DFT results

- P63mc GaN(11-20) on I-4 Cu2ZnSnS4(100): r2SCAN+rVV10 W_sep 1.03 J/m², minimum atom–atom distance between film and substrate 1.69 Å, interfacial dipole shift -0.450 eV
- Pt(111)/LiCl(001) (rock salt structure) stack: r2SCAN+rVV10 (remark: this method failed a lab check: a work of adhesion's change between two substrates) W_sep 0.520 J/m², work of adhesion Wad (at most 2γ_metal) 0.524 J/m², contact angle θ 139 deg
- cubic Ag3PO4(100)/cubic PbSe(100) junction, lattice match 2: r2SCAN+rVV10 W_sep 0.875 J/m², minimum atom–atom distance between film and substrate 2.32 Å, interfacial dipole shift 1.07 eV
- fcc Cu(100)/orthorhombic CaSO4(010) junction: r2SCAN+rVV10 (remark: this method failed a lab check: work of separation) W_sep 0.404 J/m²
- Pmmn Cu3Sn(100) on P63/mmc Zr(0001): r2SCAN+rVV10 W_sep 3.44 J/m², minimum atom–atom distance between film and substrate 2.72 Å, ΔΦ (Cu3Sn relative to Zr) 0.327 eV
- Pm-3m VRh3(110) on P2/c InNbO4(110): r2SCAN+rVV10 (remark: this method failed a lab check: work of separation) W_sep 2.53 J/m²
- trigonal Ge2As2Te5(0001)/hexagonal MoS2(0001) junction: r2SCAN+rVV10 W_sep 0.285 J/m², minimum atom–atom distance between film and substrate 3.54 Å, interfacial dipole shift -0.148 eV
- rhombohedral RbLaSe2(0001)/rhombohedral RbNdSe2(0001) junction, lattice match 3: r2SCAN+rVV10 W_sep 1.11 J/m², minimum atom–atom distance between film and substrate 3.44 Å, interfacial dipole shift -0.0252 eV
- Fm-3m LiBr(100) on C2/m Ga2O3(100): r2SCAN+rVV10 W_sep 0.312 J/m², minimum atom–atom distance between film and substrate 2.06 Å, interfacial dipole shift 0.0611 eV
- hexagonal Zr(10-11)/zircon-type ZrSiO4(100) junction: r2SCAN+rVV10 (remark: this method failed a lab check: work of separation) W_sep 1.81 J/m²
- hexagonal Mg(0001)/trigonal CaMg2Bi2(0001) junction: r2SCAN+rVV10 (remark: this method failed a lab check: work of separation) W_sep 0.698 J/m²
- double perovskite Ca3WO6(10-1)/rhombohedral LaCuO2(01-12) junction: r2SCAN+rVV10 W_sep 1.31 J/m², minimum atom–atom distance between film and substrate 2.27 Å, interfacial dipole shift -0.0247 eV
- P42/mcm AgTaF6(001) on F-43m BN(100): r2SCAN+rVV10 W_sep 0.722 J/m², minimum atom–atom distance between film and substrate 1.52 Å, interfacial dipole shift -0.725 eV
- fcc Au(100)/rhombohedral KNdTe2(10-11) junction, lattice match 2: r2SCAN+rVV10 (remark: this method failed a lab check: work of separation) W_sep 0.925 J/m²
- hexagonal C(0001)/orthorhombic AlInN2(010) [wurtzite (10-10)] junction: r2SCAN+rVV10 (remark: this method failed a lab check: work of separation) W_sep 0.458 J/m²
- Pm-3m TiRu(110) on C2/m Al2O3(100): r2SCAN+rVV10 (remark: this method failed a lab check: work of separation) W_sep 0.954 J/m²
- bcc W(110)/orthorhombic As2SO6(001) junction, lattice match 2: r2SCAN+rVV10 (remark: this method failed a lab check: work of separation) W_sep 1.51 J/m²
- cubic MgTe2(100)/tetragonal SnO2(100) junction: r2SCAN+rVV10 W_sep 1.10 J/m², minimum atom–atom distance between film and substrate 1.98 Å, interfacial dipole shift -0.572 eV
- Cd(0001)/N-ended Ti3AlN(001) (antiperovskite structure) stack: r2SCAN+rVV10 W_sep 1.32 J/m², work of adhesion Wad (at most 2γ_metal) 0.919 J/m², contact angle θ 0 deg, film–substrate separation 2.45 Å
- I4/mmm BaO2(110) on Pmn21 AgCd2GaS4(110): r2SCAN+rVV10 W_sep 0.521 J/m², minimum atom–atom distance between film and substrate 2.24 Å, interfacial dipole shift -2.05 eV
- fluorite CaF2(111)/rhombohedral Ca2AsI(0001) junction: r2SCAN+rVV10 W_sep 0.114 J/m², minimum atom–atom distance between film and substrate 3.06 Å, interfacial dipole shift 0.123 eV
- P42/mnm SnO2(100) on Fm-3m SrF2(110): r2SCAN+rVV10 W_sep 0.707 J/m², minimum atom–atom distance between film and substrate 2.02 Å, interfacial dipole shift 2.17 eV
- F-43m YNiSb(110) on Fm-3m KBr(110), fit 3: r2SCAN+rVV10 W_sep 0.986 J/m², minimum atom–atom distance between film and substrate 2.78 Å, interfacial dipole shift 1.80 eV
- P63/mmc VP(10-10) on P63/mmc LiO(10-12): r2SCAN+rVV10 (remark: this method failed a lab check: work of separation) W_sep 2.82 J/m²
- orthorhombic V2B3(010)/orthorhombic AlGaN2(010) [wurtzite (10-10)] junction: r2SCAN+rVV10 (remark: this method failed a lab check: work of separation) W_sep 3.02 J/m²
- orthorhombic SiS2(010)/cubic CsF(100) junction: r2SCAN+rVV10 W_sep 0.141 J/m², minimum atom–atom distance between film and substrate 3.52 Å, interfacial dipole shift 0.0442 eV
- I41/amd NbBO4(110) on P2/c ScNbO4(010): r2SCAN+rVV10 W_sep 1.11 J/m², minimum atom–atom distance between film and substrate 2.00 Å, interfacial dipole shift 1.39 eV
- tetragonal Si3Ge(112) [diamond structure (110)]/cubic LaAlO3(110) junction: r2SCAN+rVV10 W_sep 1.99 J/m², minimum atom–atom distance between film and substrate 1.75 Å, interfacial dipole shift 2.52 eV
- cubic ZrIr3(111)/cubic CoSi2(111) junction: r2SCAN+rVV10 W_sep 4.34 J/m², minimum atom–atom distance between film and substrate 2.26 Å, ΔΦ (ZrIr3 relative to CoSi2) -0.516 eV
- P63/mmc Mo2GaC(0001) on P42/mnm MgF2(101), fit 4: r2SCAN+rVV10 (remark: this method failed a lab check: work of separation) W_sep 1.14 J/m²
- Mo(110) on CaF2(111) (fluorite structure): r2SCAN+rVV10 (remark: this method failed a lab check: a work of adhesion's change between two substrates) W_sep 0.570 J/m², work of adhesion Wad (at most 2γ_metal) 0.567 J/m², contact angle θ 146 deg
- Pm-3m TbMg(110) on P-62m Pd2Si(11-21): r2SCAN+rVV10 W_sep 2.94 J/m², minimum atom–atom distance between film and substrate 2.61 Å, ΔΦ (TbMg relative to Pd2Si) -1.36 eV